compound, case, method, outward displacement from the bulk position normal to the vicinal surface [angstrom], mean bond strain with respect to the bulk crystal [%], occupied d-band center relative to the Fermi level [eV]
WSi2, "ledge along [1-11] on the (110)-oriented surface, C11b structure, unreconstructed, one layer high, from the vicinal (4 3 -1) surface with terraces 13.7 Å wide, lowest-energy edge termination in PBEsol at midway chemical potentials, whose least coordinated atom is Si with 5 neighbours, stoichiometric, for the W atom with 9 neighbours within 3.13 Å", PBEsol, -0.01, 0.0, -2.63